When Ge3N4 in I-43d (+0.75% equibiaxial strain in (111)) is calculated with PET-OMAD-S (machine-learned potential), the volume per atom is 11 A^3/atom.